Simulation summary

orthorhombic Ba2MnInS5 in #36 was studied in r²SCAN+rVV10, where its largest magnetic moment from the spin density integrated over an atomic sphere equals 3.46 μ_B and its energy of the lowest competing magnetic order relative to the lowest altermagnetic order equals -75 meV per magnetic atom.

monoclinic Yb(O2)F2 in #12 was studied in r²SCAN+rVV10, where its largest magnetic moment from the spin density integrated over an atomic sphere equals 0.78 μ_B.

monoclinic Tl3Ce2BiS6 in #12 was studied in r²SCAN+rVV10, where its largest magnetic moment from the spin density integrated over an atomic sphere equals 1.00 μ_B.

Within DFT-r2SCAN, monoclinic ZrTaCo2 in #11 is found to have a largest magnetic moment from the spin density integrated over an atomic sphere of 0.86 μ_B.

AgZnPdF6 in C2/c was studied in DFT-r2SCAN, where its largest magnetic moment from the spin density integrated over an atomic sphere equals 0.64 μ_B.

monoclinic Sc4FeAu in #15 was studied in DFT-r2SCAN, where its largest magnetic moment from the spin density integrated over an atomic sphere equals 1.76 μ_B.

Within r²SCAN+U, tetragonal ordered Ba0.2Sr0.8MoO3 in #123 is found to have a largest magnetic moment from the spin density integrated over an atomic sphere of 1.27 μ_B.

monoclinic MgFeF5 in #14 was studied in r²SCAN+U, where its largest magnetic moment from the spin density integrated over an atomic sphere equals 4.03 μ_B and its energy of the lowest competing magnetic order relative to the lowest altermagnetic order equals -0.6 meV per magnetic atom.

Within r²SCAN+U, RbLiNpO3 in Cmcm is found to have a largest magnetic moment from the spin density integrated over an atomic sphere of 2.63 μ_B, an average spin splitting within 1 eV below the valence band maximum of 0.001 eV, a mean spin-splitting energy over the first 1 eV of the unoccupied bands of 0.002 eV and an energy of the lowest competing magnetic order relative to the lowest altermagnetic order of 0.0 meV per magnetic atom.

Within DFT-r2SCAN, hexagonal Zr3Co2IrGa3 in #189 is found to have a largest magnetic moment from the spin density integrated over an atomic sphere of 1.05 μ_B, an average spin splitting within 1 eV below the valence band maximum of 0.013 eV, a mean spin-splitting energy over the first 1 eV of the unoccupied bands of 0.006 eV, a max. current spin polarization P_max of 0.0 % and an energy of the lowest competing magnetic order relative to the lowest altermagnetic order of 14 meV per magnetic atom.

Within DFT-r2SCAN, monoclinic CaMnCoAs2 in #8 is found to have a largest magnetic moment from the spin density integrated over an atomic sphere of 3.63 μ_B.

monoclinic Tc2Cl8F in #12 was studied in r²SCAN+rVV10, where its largest magnetic moment from the spin density integrated over an atomic sphere equals 1.43 μ_B.